DFT results

compound & space group & system & method & remark & result \\
\hline
Mo3S5Se & P3m1 & N substituting for S (site 2 of 5), 1 in 20 & rVV10 & - & calculated HOMO-LUMO energy gap ΔE_HL 0.000 eV \\
TaRuB & Pmma & neutral ruthenium vacancy (VRu) (3-fold site), 36-atom cell & PBEsol+DMFT & - & long-time d-shell moment in the paramagnet (maximum over sites) 0.125 μB; largest instantaneous d-electron local moment 1.529 μB \\
Sn2SiN4 & Imma & - & PET-OMAD-S+D3(BJ) (machine-learned potential) & - & speed of sound (longitudinal, polycrystalline) 7.660 km s⁻¹; v_t (polycrystal) 4.510 km s⁻¹; θ_D from the mean sound velocity 663.6 K \\
Zr3SSe4Te & P3m1 & phosphorus dopant on a sulfur site (PS), 1 in 4 & r2SCAN+D3(BJ) & - & substitutional energy 2.11 eV \\
blue gold (AuIn2) & - & chromium dopant on a gold site (CrAu), 1 in 8 & LDA & doubtful: it includes the strain energy of another functional's geometry & substitutional energy 2.54 eV \\
Ga19Pb2N9P12 & P1 & far pair & r2SCAN-L & doubtful: it includes the strain energy of another functional's geometry & defect–defect interaction energy (negative if attractive) -0.253 eV \\
BaZrAs2O8 & C2/m & yttrium dopant on a barium site (YBa), 1 in 4 & r2SCAN & doubtful: the moment doesn't fit the electron count, so bands are partly filled on this k-mesh & calculated largest E_g near the Fermi energy 4.138 eV; calculated HOMO-LUMO energy gap ΔE_HL 0.000 eV \\
CdGeN2 (110) & I-42d & 5.2 Å film & vdW-DF-C09 & - & CBM depth below vacuum 4.32 eV \\
cubic pyrochlore Ca2Ta2O7 & - & iron dopant on a tantalum site (FeTa), 1 in 8 & r2SCAN+rVV10 & - & total spin magnetic moment of the cell 3 μB; maximum local spin moment 2.413 μB \\
Sb4SiSe8 & F-43m & - & HSE06 & - & E_f -0.29 eV per atom \\
ordered Cd0.875Hg0.125S0.75Te0.25 & P3m1 & chlorine dopant on a sulfur site (ClS) (site 1 of 6), 1 in 18 & r2SCAN & - & cell parameter a 4.309 angstrom; lattice parameter c 27.99 angstrom; average of the 4 shortest interatomic distances from the doping site 2.832 angstrom; relative change in mean atomic volume 1.410 % \\
V2CSn MAX phase & P63/mmc & (11-20) surface, 4.6 Å film & rev-vdW-DF2 & - & density of states within about 0.2 eV of the Fermi energy 0.953 states/eV per atom \\
V5Mn6Si & Cmmm & - & PBEsol & - & average volume per atom 11.3 Å³/atom \\
Y2IrGe & P21/m & (010) surface, 8.2 Å film & optPBE-vdW & - & calculated band gap 0.00 eV \\
Gd4PdGa12 & Im-3m & - & BEEF-vdW & doubtful & spin polarisation near the Fermi level -38.83 % \\
Ga2TeS & - & sheet & PBEsol & - & CBM depth below vacuum 4.08 eV \\
RhNi2Te6 (10-10) & P-31m & 11.6 Å film & r2SCAN & - & mean distance to the closest neighbouring atom 2.507 angstrom; smallest interatomic separation 2.458 angstrom \\
LaYSbBi & R3m & selenium dopant on an antimony site (SeSb), 1 in 7 & HSE06 & doubtful & substitutional energy -1.49 eV \\
V (111) & Im-3m & 7.7 Å film & r2SCAN & - & density of states within about 0.2 eV of the Fermi energy 1.449 states/eV per atom \\
Nb5Se4 & I4/m & Ta substituting for Nb (12-fold site), 1 in 15 & r2SCAN & - & substitutional energy 0.27 eV \\
SrCaZn2Si2 & P-3m1 & neutral Sr vacancy, 24-atom cell & TASK & - & density of states within about 0.4 eV of the Fermi energy 0.358 states/eV per atom \\
LaAu3In4 & P4/mmm & neutral indium self-interstitial (In_i), 32-atom cell & optPBE-vdW & - & density of states within about 0.4 eV of the Fermi energy 0.379 states/eV per atom \\
HfZr5NbN7 & R3m & neutral Zr vacancy (site 1 of 5), 42-atom cell & PBEsol & - & density of states within about 0.4 eV of the Fermi energy 0.305 states/eV per atom \\
PdIn2 & I4/mcm & neutral nitrogen interstitial (N_i), 24-atom cell & HSE12 & - & density of states within about 0.4 eV of the Fermi energy 0.309 states/eV per atom \\